Simulation summary

- AlHf$_2$O$_3$ in Amm2: r2SCAN total magnetic moment per atom 0.0 μB per atom
- LiLaV$_2$O$_6$ in Cmmm: r2SCAN ΔE$_f$ -2.9 eV/atom
- KAuSe$_2$ in P4/mbm: r2SCAN+rVV10 B$_0$ 28 GPa
- Al$_3$Sn$_2$F$_{17}$ in C2/m: r2SCAN B$_0$ 104 GPa
- NiPd$_2$Cu$_5$ in I4/mmm: r2SCAN (remark: the magnetic order is undecided) total magnetic moment per atom 0.0 μB per atom
- HfCrSn2 in I4/mmm: r2SCAN ΔE$_f$ -0.1 eV/atom
- PbRu2O6 in P-31m: HSE06 calculated E$_g$ 1.5 eV
- YSc$_2$Ge in P2$_1$/m: r2SCAN ΔE$_f$ -0.6 eV/atom
- La$_3$Rh$_2$Pt in P6$_3$/mcm: r2SCAN ΔE$_f$ -0.9 eV/atom
- Na$_2$Cd$_3$Se$_2$S$_4$ in C2: r2SCAN+rVV10 theoretical density 4.19 g/cm^3, cohesive energy of the solid 2.90 eV/atom
- MgSi5 in P3: r2SCAN volume 20 Å^3/atom
- Ca2TiReO6 in P21/c: r2SCAN shear modulus 98 GPa, E 252 GPa